Compound	Space group	Theory	Remark	Result
CaAu2Ga2	I4/mmm	r2SCAN	-	crystallographic density D_x 9.33 g/cm³; cohesion energy 3.50 eV per atom; N(E_F) 0.42 per eV per atom
Tm2Ir3Cu	P63/mmc	r2SCAN	4f moments left out	magnetic moment per atom 0.00 μB/atom